Computed values

rev-vdW-DF2 run on hydroxyl-terminated monoclinic HfO2(-111) with 2.3 terminal and 2.3 bridged OH per nm², band of the O-H stretch of OH bonded to Hf and Zr (one mode per cell) at the reacting site after the step O-H* + ZrCl4 → O-ZrCl3* + HCl, cell area 1.3 nm² (remark: not checked against measurements; the product may have lower forms) finished: infrared intensity per cell for polarization perpendicular to the surface = 0.8 km/mol